Q: What does PBEsol ΔSCF on r2SCAN+rVV10 geometries give for a surface Mo atom (bonded to 10 Mo, and to C and Ru of the adsorbate; 0.1 Å above the adsorbate-free surface's top heavy atom) beside intact adsorbed (benzene)(1,3-cyclohexadiene)ruthenium on uncovered (110) face of molybdenum (θ = 0.89 nm⁻²) (remark: its lab check passed, but had no case like this; partly dissociated, with a bond stretched by over 18%)?
A: The Mo 3d5/2 binding energy (referenced to the Fermi level, calibrated to one measured line) is 227.87 eV and the Mo 3d5/2 BE shift from the substrate signal is -0.03 eV.